Simulation summary

Formula	Case	Theory	Remark	Result
B1-MgO/B1-BeO (110) superlattice	5 and 1 cation planes in turn, stress-free, space group Pm, pseudocubic axes a ≤ b, single domain at 0 K and fixed strain	DFT-PBEsol	not checked against measurements; r2SCAN+rVV10 misses the rise in permittivity seen in real (Be,Mg)O films	mean static permittivity 9.84; static permittivity normal to the layers 9.18; static permittivity along a 9.54; static permittivity along b 9.54; static permittivity along c 10.5
rutile TiO2 with 7 Sn for Ti in 8 formula units	one quasi-random cell, stress-free, space group Immm, the ideal rutile cell's axes a ≤ b, single domain at 0 K and fixed strain	DFT (LDA)	the same calculation in r2SCAN+rVV10 missed its lab check; undoped rutile TiO2 comes out much too soft	mean static permittivity 16.3; static permittivity along a 17.5; static permittivity along b 17.5; static permittivity along c 13.8
a (111) superlattice of perovskite SrTiO3 and SrHfO3	1 and 3 cation planes in turn, stress-free, space group P21/c, pseudocubic axes a ≤ b ≤ c, single domain at 0 K and fixed strain	r2SCAN+rVV10 with PBEsol's Born charges and ε∞	not checked against measurements; omits the quantum motion that keeps real SrTiO3 non-polar	mean static permittivity 40.1; static permittivity normal to the layers 35.9; static permittivity along a 40.1; static permittivity along b 40.0; static permittivity along c 40.0
Ba-doped monoclinic HfO2 (P21/c) with Ba on 3.12% of cation sites and charge-compensating vacancies on 1.56% of O sites	clamped to the polar phase's (111) plane at -1% biaxial strain, in its own lowest orientation, one quasi-random Hf31BaO63 cell	DFT-PBEsol	not checked against measurements	mean static permittivity (at fixed strain) 22.3; static permittivity normal to the film (at fixed strain, with its long axis at about 55° to the film's normal, its twofold axis at about 55° to the film's normal and the normal within its acute angle) 20.4; mean optical permittivity 4.92; lowest principal static permittivity (at fixed strain) 16.3; middle principal static permittivity (at fixed strain) 21.8; highest principal static permittivity (at fixed strain) 28.8
RP-phase Sr4Ti3O10	(001) film at -2% biaxial strain, space group Cmce, the ideal Ruddlesden-Popper cell's axes a ≤ b, single domain at 0 K and fixed strain	r2SCAN+rVV10 with PBEsol's Born charges and ε∞	this method missed its lab check	mean static permittivity 70.1; static permittivity normal to the film 51.0; static permittivity along a 79.7; static permittivity along b 79.7; static permittivity along c 51.0
Pca2_1 ZrO2:Sn with 6.25% Sn on the cation sublattice and 1.56% uncompensated O vacancies on the O sublattice	stress-free, one quasi-random Zr30Sn2O63 cell	DFT-PBEsol	not checked against measurements	mean static permittivity (at fixed strain) 27.0; mean optical permittivity 5.62; static permittivity along the long axis a (at fixed strain) 23.0; static permittivity along b (at fixed strain) 28.8; static permittivity along the polar axis c (at fixed strain) 29.2
perovskite SrTiO3 with 2 Sr replaced by Y and 2 Ti by Al in a supercell of 8 formula units	one quasi-random cell, stress-free, space group P1, pseudocubic axes a ≤ b ≤ c, single domain at 0 K and fixed strain	DFT-PBEsol	the same calculation in r2SCAN+rVV10 missed its lab check; the cell is polar, so this may be a frozen ferroelectric's response; omits the quantum motion that keeps real SrTiO3 non-polar	mean static permittivity 83.4; static permittivity along a 102; static permittivity along b 78.0; static permittivity along c 69.8
rutile TiO2 with 2 Ti replaced by Al and 1 oxygen vacancy in a supercell of 16 formula units	lowest arrangement found, (101) film clamped to the lattice of SnO2, space group P1, the ideal rutile cell's axes, single domain at 0 K and fixed strain	DFT (LDA)	the same calculation in r2SCAN+rVV10 missed its lab check; the rutile cell can't hold a distortion that may lower it; for one orientation of the dopants; undoped rutile TiO2 comes out much too soft	mean static permittivity 107; static permittivity normal to the film 80.9; static permittivity along a 117; static permittivity along b 108; static permittivity along c 96.9
Al,Ce-codoped polar orthorhombic (Pca2_1) ZrO2 with Al on 6.25% and Ce on 3.12% of the cation sites and compensating vacancies on 1.56% of the O sites	stress-free, one quasi-random Zr29Al2CeO63 cell	hybrid DFT (HSE06)	-	mean static permittivity (at fixed strain) 26.6; static permittivity along the long axis a (at fixed strain) 21.4; static permittivity along b (at fixed strain) 27.8; static permittivity along the polar axis c (at fixed strain) 30.7
tetragonal (P42/nmc) phase of Hf0.5Zr0.5O2 doped with Sr on 3.12% of cation sites, with 1.56% of the O sites vacant for charge compensation	stress-free, one quasi-random Zr16Hf15SrO63 cell	DFT (LDA)	the same calculation in r2SCAN+rVV10 missed its lab check; functionals disagree widely	mean static permittivity (at fixed strain) 50.4; lowest principal static permittivity (at fixed strain) 22.1; middle principal static permittivity (at fixed strain) 56.7; highest principal static permittivity (at fixed strain) 72.5
tetragonal P42/nmc Hf0.5Zr0.5O2 with La and Ta substituting 12.5% and 12.5% of the cations, respectively	stress-free, one quasi-random Hf12Zr12La4Ta4O64 cell	DFT (LDA)	the same calculation in r2SCAN+rVV10 missed its lab check; the tetragonal cell is distorted, and is tetragonal only on average; the atoms moved further after the cell was relaxed, which leaves some stress	mean static permittivity (at fixed strain) 37.0; lowest principal static permittivity (at fixed strain) 28.4; middle principal static permittivity (at fixed strain) 35.0; highest principal static permittivity (at fixed strain) 47.7
charge-compensated V-doped monoclinic HfO2 (P21/c) with V on 12.5% of the metal sites and metal vacancies on 3.12% of the metal sites	stress-free, one quasi-random Hf27V4O64 cell	DFT (LDA)	-	mean static permittivity (at fixed strain) 19.7; lowest principal static permittivity (at fixed strain) 16.2; middle principal static permittivity (at fixed strain) 20.8; highest principal static permittivity (at fixed strain) 22.1
perovskite SrTiO3 with 1 Sr replaced by La and 1 Ti by Al in a supercell of 4 formula units	lowest arrangement found, (001) film at 0% biaxial strain, space group P1, pseudocubic axes a ≤ b, single domain at 0 K and fixed strain	r2SCAN+rVV10 with PBEsol's Born charges and ε∞	this method missed its lab check; for one orientation of the dopants; the cell is polar, so this may be a frozen ferroelectric's response; omits the quantum motion that keeps real SrTiO3 non-polar	mean static permittivity 156; static permittivity normal to the film 60.7; static permittivity along a 107; static permittivity along b 301; static permittivity along c 60.7
La,Y-codoped polar orthorhombic (Pca2_1) ZrO2 with La on 3.12% and Y on 3.12% of the cation sites and compensating vacancies on 1.56% of the O sites	stress-free, one quasi-random Zr30LaYO63 cell	r2SCAN+rVV10	-	mean static permittivity (at fixed strain) 25.5; static permittivity along the long axis a (at fixed strain) 21.9; static permittivity along b (at fixed strain) 26.4; static permittivity along the polar axis c (at fixed strain) 28.1
polar orthorhombic (Pca21) Hf0.5Zr0.5O2 with Be on 3.12% of the cation sites and compensating vacancies on 1.56% of the O sites	(111) film at -2% biaxial strain, one quasi-random Zr16Hf15BeO63 cell	DFT-PBEsol	not checked against measurements	mean static permittivity (at fixed strain) 23.7; static permittivity normal to the film (at fixed strain) 24.5; mean optical permittivity 5.27; static permittivity along the long axis a (at fixed strain) 20.8; static permittivity along b (at fixed strain) 24.9; static permittivity along the polar axis c (at fixed strain) 25.3
monoclinic (P21/c) HfO2 where La and Ce occupy 12.5% and 6.25% of the cation sites and compensating vacancies occupy 3.12% of the O sites	stress-free, one quasi-random Hf26La4Ce2O62 cell	DFT (r2SCAN)	-	mean static permittivity (at fixed strain) 20.8; lowest principal static permittivity (at fixed strain) 17.8; middle principal static permittivity (at fixed strain) 21.8; highest principal static permittivity (at fixed strain) 22.8